Calculated properties

rhombohedral AgCN in R3m, rhombohedral, -1% (11-20) biaxial strain / PET-OMAD-S+D3(BJ) (machine-learned potential) (remark: doubtful: it relaxed to a cell whose proportions differ from the given one's by over 8%) / energy relative to the unstrained cell 2.570 meV/atom / mean in-plane stress, positive in tension -2.725 GPa